According to r²SCAN, MgHfP2 (magnesium hafnium phosphide) (R-3m, rhombohedral) has a density of states at the Fermi level with spin-orbit coupling of 0.13 per eV per atom and a cohesion energy calculated with SO coupling of 4.68 eV atom⁻¹.

According to r²SCAN, tantalum iron boride (TaFe$_{2}$B$_{2}$) (P2$_{1}$/m, no. 11) has a density of states at the Fermi level with spin-orbit coupling of 0.45 per eV per atom and a cohesion energy calculated with SO coupling of 6.17 eV atom⁻¹.

At the r2SCAN+rVV10 level, the Ba-Pd-Pt-Bi compound Ba$_{2}$Pd$_{4}$PtBi$_{3}$ (P$\bar{4}$m2, no. 115) shows a density of states at the Fermi level with spin-orbit coupling of 0.62 per eV per atom.

At the r²SCAN level, the Mg-Rh-Sn compound MgRh$_{4}$Sn$_{2}$ (R$\bar{3}$m, no. 166) shows a density of states at the Fermi level with spin-orbit coupling of 0.37 per eV per atom.

According to r2SCAN+rVV10, the Sr-Au-Bi compound SrAu$_{2}$Bi$_{3}$ (C2/m, no. 12) has a density of states at the Fermi level with spin-orbit coupling of 0.50 per eV per atom.

At the r²SCAN level, the Nb-V-W compound Nb$_{3}$V$_{2}$W$_{4}$ (P$\bar{3}$m1, no. 164) shows a density of states at the Fermi level with spin-orbit coupling of 0.81 per eV per atom and a cohesion energy calculated with SO coupling of 6.52 eV atom⁻¹.

At the r²SCAN level, the Co-Pt-Zn compound CoPt$_{2}$Zn$_{8}$ (Immm, no. 71) shows a density of states at the Fermi level with spin-orbit coupling of 0.30 per eV per atom and a cohesion energy calculated with SO coupling of 2.71 eV atom⁻¹.

At the r²SCAN level, the Ti-Ta-Nb compound TiTaNb$_{14}$ (Cmmm, no. 65) shows a density of states at the Fermi level with spin-orbit coupling of 1.43 per eV per atom and a cohesion energy calculated with SO coupling of 6.31 eV atom⁻¹.